PBEsol+DMFT gives HfTi2S4Se2 [P-3m1] a calculated E_gap of 0.00 eV.
PBEsol gives ZrMnCoGe [F-43m] a volume per atom of 13.3 Å3/atom.
PBEsol gives Ag2AlAsS4 [P1] ((001)-plane biaxial strain: +2.4%, cell clamped out of plane) a strain energy Es of 7.468 meV atom⁻¹ and an average in-plane stress (σxx + σyy)/2 (tensile > 0) of 2.101 GPa.
PET-OMat-S+D3(BJ) (machine-learned potential) gives ordered HgS0.4Se0.4Te0.2 [R3m] a C44 of 10.78 GPa, a Hill-averaged Poisson ratio of 0.374, a longitudinal sound velocity vl (polycrystalline) of 2.880 km s⁻¹, an isotropic aggregate VS of 1.290 km s⁻¹ and a θD from elastic constants of 140.9 K.
PBEsol predicts that Sn4PbGeSi2 [Cm] has a DOS within ~0.4 eV of EF of 0.168 states/eV per atom, a highest zone-center phonon frequency of the computed cell of 358.8 1/cm and a mixing enthalpy with respect to C2/m Sn2GeSi and C2/m Sn2PbSi of 7.224 meV atom⁻¹.
PBEsol gives AgBC4PN3 [R3m] (remark: doubtful: the cell and its end members may not have kept one structure) a mixing enthalpy with respect to P-43m AgBC4N4 and P-43m AgBC4P4 of -27.57 meV atom⁻¹.
rSCAN predicts that PdRh3 [P-6m2] (remark: doubtful: it includes the strain energy of another functional's geometry) has a formation energy from the elements of 0.08 eV per atom.
r2SCAN+D3(BJ)-ATM+SOC gives SrCaAu2Al2 [P-3m1] a DOS within ~0.2 eV of EF of 0.569 states/eV per atom.
PBEsol+DMFT gives NbFeNiGa [I-4m2] a largest persistent d-electron local moment in the paramagnet of 0.976 Bohr magnetons, a maximum instantaneous local moment of a d shell of 1.909 Bohr magnetons and a mass enhancement m*/m of 2.123.
r2SCAN predicts that Zn2PN3 [Cmc21] has a maximum distance from P to its first-shell neighbors of 1.722 Å.
HSE06 gives PbTiO3 (lead(II) titanate) [Pnma] (fixed CaTiO3 cell) a highest zone-center phonon frequency of the computed cell of 930.8 1/cm.
PBEsol gives Hf2InN [P6_3/mmc] a DOS within ~0.2 eV of EF of 0.354 states/eV per atom, a VRH shear modulus G of 96.71 GPa, a Young's modulus (Voigt–Reuss–Hill average) of 240.8 GPa, a C11 of 286.6 GPa, a C12 of 80.69 GPa and a C13 of 106.7 GPa.